First-principles data

rhombohedral Sr4MnTi3O12 (#166) was studied in r2SCAN+U, where its average volume per atom equals 11.7 A^3/atom.